DFT results

[r2SCAN] Al5P3As2 [#160]: volume = 21.4 A^3/atom
[r2SCAN] MoCo [#123], -2% isotropic strain within the (001) plane: unit-cell parameter a = 2.573 Å, lattice parameter c = 3.739 Å, mass per unit volume = 10.39 g/cc, avg. NN distance r_NN = 2.573 Å, shortest Mo–neighbor distance in the first coordination shell = 2.573 Å, distance from molybdenum to the furthest atom in its first coordination sphere = 2.609 Å
[AM05] Sc6As2PSe3 [C2/m]: heat of formation = -1.63 eV per atom
[SevenNet-l3i5+D3(BJ) (machine-learned potential)] Ca2LaTaO6 [R-3]: heat of formation = -3.18 eV per atom
[PBEsol] MgZn2AsClI2 [#6] (remark: without LO-TO splitting): ω_max(Γ) = 303 cm^-1
[r2SCAN] LaAgSi [#119]: ab-plane electron-phonon resistivity at room temperature = 87.54 micro-ohm cm, phonon-limited resistivity along the c axis at room temperature = 209.0 micro-ohm cm, λ_ep = 0.628, electron mean free path at room temperature = 2.571 nm
[LDA] Na2Sc2SeTe3 [#5], cell parameters taken from Na2Ga2SeTe3: computed lowest direct band-gap energy E_dir = 1.978 eV
[Stillinger-Weber (force field)] Cd5STeSe3 [P1]: transverse wave speed c_T in a polycrystalline solid = 2.306 km s⁻¹, θ_D^el = 250.5 K
[PBEsol] CaNbNO2 [#99] (remark: doubtful): hole effective mass m_h* harmonically averaged over directions = 0.617 m0
[PBEsol] Sn2Ge5Si [#156]: volume = 25.3 A^3/atom
[PBEsol] CaZnP [#12], uniaxial strain ε = +2% along [010]: lowest q = 0 optical phonon frequency ν_opt (minus sign if imaginary) = 123.7 cm^-1
[r2SCAN] CaCrOS [#36]: heat of formation = -1.96 eV per atom